Simulation summary

compound, space group, theory, result
monoclinic MoS4Te2Ti2, P2_1/m, r²SCAN+rVV10, theoretical energy band gap 0.00 eV
orthorhombic Ge2Si, Cmcm, HSE06, theoretical energy band gap 0.72 eV
Ag2Nb3O7F3, Cc, r²SCAN+rVV10, net spin moment 0.00 μB/atom
triclinic Ca3O13Sr2V3, P1, r²SCAN+U, net spin moment 0.00 μB/atom